Computed values

According to ωB97M-V//ωB97X-D3(BJ), gaseous GeCl3(acac) (name: (acetylacetonato)trichlorogermane) has a C 2p component of the MO hosting the attached electron after geometry relaxation of the anion of 68 %, an O 2p component of the MO hosting the attached electron after geometry relaxation of the anion of 18 %, a H 1s component of the MO hosting the attached electron after geometry relaxation of the anion of 9 % and an rms radius of the anion orbital holding the extra electron after geometry relaxation of 2.0 Å.
According to ωB97M-V//ωB97X-D3(BJ), gaseous i-C3F7 (name: heptafluoroisopropyl radical) has a C 2p component of the MO hosting the attached electron after geometry relaxation of the anion of 66 %, a F 2p component of the MO hosting the attached electron after geometry relaxation of the anion of 20 %, a C 2s component of the MO hosting the attached electron after geometry relaxation of the anion of 9 %, a share of the attached electron's orbital in the relaxed anion not accounted for by the isolated atoms' occupied shells of 4 % and an rms radius of the anion orbital holding the extra electron after geometry relaxation of 1.4 Å.
According to ωB97M-V//ωB97X-D3(BJ), gaseous AlMe3(C2H4) (name: (ethylene)trimethylaluminium) has a C 2p component of the MO hosting the attached electron after geometry relaxation of the anion of 86 % and an rms radius of the anion orbital holding the extra electron after geometry relaxation of 1.8 Å.
According to ωB97M-V//ωB97X-D3(BJ), gaseous Mn(CO)3 (name: tricarbonylmanganese) (remark: a ground state's spin is unsure; spin-contaminated) has a C 2p component of the MO hosting the attached electron after geometry relaxation of the anion of 51 %, an O 2p component of the MO hosting the attached electron after geometry relaxation of the anion of 25 %, a Mn 3d component of the MO hosting the attached electron after geometry relaxation of the anion of 17 %, a share of the attached electron's orbital in the relaxed anion not accounted for by the isolated atoms' occupied shells of 6 % and an rms radius of the anion orbital holding the extra electron after geometry relaxation of 1.9 Å.